2H-molybdenum diselenide, tin dopant on a molybdenum site ($\mathrm{Sn_{Mo}}$); HSE06; nearest-neighbour Sn–Se distance, charge state -2 2.62 angstrom; displacement of Sn from the lattice site in charge state -2 0.07 angstrom
2H-tungsten diselenide, tin dopant on a tungsten site ($\mathrm{Sn_{W}}$); r2SCAN+rVV10; nearest-neighbour Sn–Se distance, charge state +1 2.64 angstrom; displacement of Sn from the lattice site in charge state +1 0.11 angstrom; nearest-neighbour Sn–Se distance, charge state -1 2.61 angstrom; displacement of Sn from the lattice site in charge state -1 0.17 angstrom; nearest-neighbour Sn–Se distance, charge state -2 2.62 angstrom; displacement of Sn from the lattice site in charge state -2 0.05 angstrom